Simulation summary

## BaCaSn3O8 in Cm
PBEsol results
computed band gap: 2.15 eV

## ordered Sr0.25Ca0.75O in Pm-3m, +1% biaxial strain in the (001) plane
PBEsol+D3(BJ) results
lowest optical phonon at the zone centre (negative if imaginary): 145.6 cm⁻¹
mean electronic relative permittivity: 3.874
long-wavelength refractive index (mean over directions): 1.968
birefringence (extraordinary less ordinary index): 0.004

## CaRu2GeP in Fmm2
PBEsol results
computed band gap: 0.00 eV

## HfPt2S2Se4 in Cm
BEEF-vdW results
remark: doubtful: it relaxed to a cell whose proportions differ from the given one's by over 8%
computed smallest direct gap: 1.020 eV

## LuGa3Al2 in P-3m1
HSE06 results
remark: doubtful: it includes the strain energy of another functional's geometry
energy of formation: -0.29 eV/atom

## cubic AlAs, +2.4% shear strain between [001] and [110]
HSE06 results
computed band gap: 2.00 eV
lab value: unstrained AlAs (F-43m): band gap = 2.16 eV (298 K)

## LiBaN in P42/mmc, on the lattice of LiSrN
PBEsol results
density of states within about 0.2 eV of the Fermi level: 0.107 states/eV per atom

## Ta4MoC4 in I4/m
PET-MAD-S 1.6 (machine-learned potential) results
bulk modulus: 241 GPa

## LiAgAl2Te2Se2 in C2
r2SCAN results
highest zone-centre vibration of the computed cell: 388.8 cm⁻¹
energy of mixing from LiAgAl2Se4 and LiAgAl2Te4 in the I-42m structure: 7.543 meV/atom

## Ba3Sr3SSe3Te2 in Cm
r2SCAN results
static permittivity: 12.1

## PdIn2F6 in Fm-3m
DD-RSH-CAM results
computed smallest direct gap: 3.044 eV

## ordered Zn0.5Hg0.5O in C2/c
PBEsol results
remark: doubtful
static permittivity: 15.1

## ordered Ge0.75Sn0.25 in P3m1
WC results
density of states within about 0.2 eV of the Fermi level: 0.198 states/eV per atom

## PtPd2Zn in Pmmm
HSE06 results
energy of formation: -0.42 eV/atom

## alpha-Zn2V2O7 in C2/c
PBEsol results
remark: without LO-TO splitting
top optical phonon: 964 cm-1

## Ca2PbTe3 in P-3m1
r2SCAN results
computed smallest direct gap: 2.079 eV

## ordered Cd0.2Zn0.8Se0.2Te0.8 in R3m
PET-MAD-S 1.6 (machine-learned potential) results
remark: without LO-TO splitting
top optical phonon: 220 cm-1

## Cu2GeS2Se in Imm2
PET-OMAD-S (machine-learned potential) results
shear modulus (Hill average): 28.57 GPa
Young's modulus (Hill average): 76.26 GPa
Poisson's ratio (Hill average): 0.335
longitudinal speed of sound in a polycrystal: 4.789 km/s
transverse speed of sound in a polycrystal: 2.387 km/s
elastic Debye temperature: 299.2 K

## CdSnZn2Te4 in I-4, -0.75% uniaxial strain along [001]
PET-OMat-S (machine-learned potential) results
lowest optical phonon at the zone centre (negative if imaginary): 41.05 cm⁻¹

## K5AgO2Te in P4/mmm
HSE06 results
energy of formation: -1.04 eV/atom

## Ag2HgCl2Br2 in C2
GFN1-xTB (tight binding) results
remark: doubtful: it relaxed to a cell whose proportions differ from the given one's by over 8%
volume: 32.3 Å³/atom

## YZrPb in P4/nmm
SevenNet-0 (machine-learned potential) results
energy of formation: -0.42 eV/atom

## Ba4PbO5 in I4, +3% biaxial strain in the (001) plane
LDA results
computed band gap: 2.36 eV

## RbCdSbBr3Cl3 in P1
BLYP results
volume: 39.5 Å³/atom